DFT results

When PuGa5 in Immm, #71 is calculated with r2SCAN, the magnetic moment is 0.9 μB/atom.
We ran r2SCAN on Ti5TaCo4 in P4/mmm, #123 (remark: the magnetic order is undecided) and found that its magnetic moment is 0.3 μB/atom.
We ran r2SCAN on Ba4GaSbO8 in Cmmm, #65 and found that its magnetic moment is 0.0 μB/atom.
When Cu2CdSiS4 in Pmn21 is calculated with HSE06, the magnetic moment is 0.0 μB/atom.
We ran r2SCAN on SrAlIO6 in P-31c and found that its magnetic moment is 0.0 μB/atom.
We ran r²SCANh on Ba3Ta5O15 in P4/mbm, #127 and found that its magnetic moment is 0.0 μB/atom.
When YFe4B in P6/mmm, #191 is calculated with r2SCAN, the magnetic moment is 1.4 μB/atom.
We ran r2SCAN on CaAsP2 in P-1, #2 and found that its magnetic moment is 0.0 μB/atom.
When ZnTi6N4 in Cmcm, #63 is calculated with r2SCAN, the magnetic moment is 0.0 μB/atom.
We ran r2SCAN on chalcopyrite zinc silicon nitride and found that its magnetic moment is 0.0 μB/atom.
When LuP3O9 in Cc is calculated with r²SCAN+rVV10, the magnetic moment is 0.0 μB/atom.
We ran r2SCAN on Sc4ZnS2 in Cmcm, #63 and found that its magnetic moment is 0.0 μB/atom.
We ran r2SCAN on BaSrDyBiO6 in F-43m, #216 (remark: 4f moments left out) and found that its magnetic moment is 0.0 μB/atom.
We ran r2SCAN on CsBeAsO4 in Pna21, #33 and found that its magnetic moment is 0.0 μB/atom.
When ZrNiPb half-Heusler is calculated with r2SCAN, the magnetic moment is 0.0 μB/atom.
We ran r²SCAN+U on Co2Sc2O3Se2 in Immm, #71 and found that its magnetic moment is 0.0 μB/atom.
We ran r²SCAN+rVV10 on ordered HgTe0.2S0.8 in P3m1, #156 and found that its magnetic moment is 0.0 μB/atom.
When Ti4As3 in I-43d, #220 is calculated with PBEsol, the magnetic moment is 0.0 μB/atom.
When WO(PO4) in P21 is calculated with r²SCAN+U+rVV10, the magnetic moment is 0.1 μB/atom.
We ran HSE06 on silver orthothioarsenite in R3c, #161 and found that its magnetic moment is 0.0 μB/atom.
We ran r²SCAN+rVV10 on rutile tin(IV) oxide and found that its magnetic moment is 0.0 μB/atom.
We ran r2SCAN on Bi5Fe2O12 in C2/m, #12 and found that its magnetic moment is 0.0 μB/atom.
We ran r2SCAN on Ti4Sn in P21/m (remark: the magnetic order is undecided) and found that its magnetic moment is 0.1 μB/atom.
When mullite-type Bi2Ga4O9 is calculated with r²SCAN+rVV10, the magnetic moment is 0.0 μB/atom.
When WRh8 in I4/mmm, #139 is calculated with r2SCAN, the magnetic moment is 0.0 μB/atom.
We ran r2SCAN on Ba2Mg3H10 in C2/m and found that its magnetic moment is 0.0 μB/atom.
When Fe2IrGa in F-43m, #216 is calculated with r2SCAN, the magnetic moment is 1.4 μB/atom.
We ran r²SCAN+U on V3MoO6 in Pna21 and found that its magnetic moment is 0.6 μB/atom.
We ran r²SCAN+U on SrFe2(P2O7)2 in P-1 and found that its magnetic moment is 0.0 μB/atom.
We ran r²SCAN+rVV10 on cubic K2SnCl6 in Fm-3m and found that its magnetic moment is 0.0 μB/atom.
When BaPd2Sn in P63/mmc, #194 is calculated with r²SCAN+rVV10, the magnetic moment is 0.0 μB/atom.
We ran r2SCAN on YCo2B2 in I4/mmm, #139 and found that its magnetic moment is 0.0 μB/atom.